a mean-field microkinetic model on optB88-vdW//rev-vdW-DF2 (worse than guessing on published processes) predicts that two-step (AB) thermal ALD of Rh on single-crystal Rh(111), A = RhH(CO)₄, B = HCOOH (doses: 10 Pa for 2 s then 100 Pa for 10 s, with 5 s purges) (remark: this model missed its lab check; the model has no sink for the precursor's carbon, so any that stays limits growth; unlimited, CVD-like growth from an endless supply of gas, with solid C favoured) has a net per-cycle Rh growth at 100 °C of 24 atoms/nm², a net per-cycle Rh growth at 200 °C of 16000 atoms/nm², a net per-cycle Rh growth at 300 °C of 150000 atoms/nm² and a net per-cycle Rh growth at 400 °C of 140000 atoms/nm². a mean-field microkinetic model on RPBE//rev-vdW-DF2 (worse than guessing on published processes) predicts that thermal ALD of RhSi on silicon-terminated RhSi(011) (MnP structure type, b < a < c) with [RhCl(PF₃)₂]2 as the precursor followed by SiH₃Cl as the co-reactant (doses: 10 Pa for 2 s then 100 Pa for 10 s, with 5 s purges) (remark: this model missed its lab check; growth from the precursor alone may be false; some by-products' volatility is assumed; saturation is unsure, as dense layers rebuild the surface; no growth of RhSi; that may be false, as this functional puts deposition too far uphill; not yet steady) has a net per-cycle Rh growth at 200 °C of 0.00 atoms/nm² and a net per-cycle Si growth at 200 °C of 0.00 atoms/nm².